Simulation summary

r2SCAN+rVV10 run on free-standing (111) slab of polar orthorhombic (Pca21) HfO2 with 3 cation layers, bulk P ∥ c, clean slab (remark: this method missed its lab check) finished: cation interlayer relaxation Δd_1,2 vs. bulk (counted from the P+ surface) = -0.1 %, cation interlayer relaxation Δd_2,3 vs. bulk (counted from the P+ surface) = 0.1 %